Calculations on the iodine-vacancy pair (ITe–VCd) in sphalerite-type CdTe (charge -1, atom: Cd with 3 Te at 2.81 to 2.82 Å and 1 I at 2.98 Å, 3.0 Å from the defect) with r2SCAN ΔSCF (remark: such values missed their lab check, which had only other elements) yield a change in cadmium 3d binding energy from its perfect-crystal value of 0.02 eV, an initial-state contribution to the Cd 3d core-level shift relative to the perfect crystal of -0.04 eV and a final-state term of the Cd 3d CLS (referenced to the defect-free bulk) of 0.06 eV.